SnZrCl6 [R-3] by DFT-r2SCAN (remark: without LO-TO splitting) -> highest phonon wavenumber at q = 0 (without LO–TO splitting) 324 cm⁻¹
K$_2$Li$_2$TiTe$_4$ [#21] by r2SCAN+D3(BJ)-ATM (remark: without LO-TO splitting) -> highest phonon wavenumber at q = 0 (without LO–TO splitting) 399 cm⁻¹
HfPt$_2$Cu [#123] by DFT-r2SCAN (remark: without LO-TO splitting) -> highest phonon wavenumber at q = 0 (without LO–TO splitting) 176 cm⁻¹
AgTaCl$_6$ [#148], at 1 GPa by DFT-r2SCAN (remark: without LO-TO splitting) -> highest phonon wavenumber at q = 0 (without LO–TO splitting) 382 cm⁻¹